We ran ωB97M(2)//PBE0-D3(BJ) on gaseous MnCp2 (remark: a ground state's spin is unsure) and found that its energy of the doublet relative to the sextet is -104 kJ/mol.